DFT results

MS-B86bl gives ErFe₂Si₂ (No. 139) (+2% biaxial strain in the (001) plane, other dimensions held) (remark: doubtful) a net moment of 0.28 μB per atom.

HSE06 predicts that CaNi₄O₂S₆ (No. 166) has a net moment of 0.15 μB per atom.

PBEsol+SOC predicts that WNi4 (I4/mmm) (on the lattice of WRh4) has a net moment of 0.31 μB per atom.

HSEsol predicts that CoGeTi (No. 187) has a net moment of 0.29 μB per atom.

LDA+SOC gives MoSeTe (No. 164) (on the lattice of ZrSeTe) a net moment of 0.00 μB per atom.

r2SCAN+D3(BJ)-ATM predicts that CaMgVI6 (P312) has a net moment of 0.33 μB per atom.

LMBJ predicts that manganese(II) telluride (MnTe) (No. 36) (+1.6% uniaxial strain along [100]) has a net moment of 0.00 μB per atom.

HSE06 gives FeAl (Imma) (remark: doubtful: it relaxed to a cell whose proportions differ from the given one's by over 8%) a net moment of 1.26 μB per atom.

PBEsol predicts that F₆MnSn (No. 225) (remark: not the ground state) has a net moment of 0.62 μB per atom.

PBEsol predicts that NaCoF6 (R-3) (on the lattice of NaIrF6) (remark: doubtful: it relaxed to a cell whose proportions differ from the given one's by over 8%) has a net moment of 0.25 μB per atom.

PBEsol gives O₆RuScSr₂ (No. 225) (on the lattice of Ba2ScRuO6) a net moment of 0.27 μB per atom.

MS-B86bl gives CdCu2ZnO4 (P-42m) a net moment of 0.25 μB per atom.